[AM05] LaNiAl4Ge2 (space group R-3m), (0001)-plane biaxial strain: +2%: electronic density of states near the Fermi level (within about 0.2 eV) = 0.254 states/eV per atom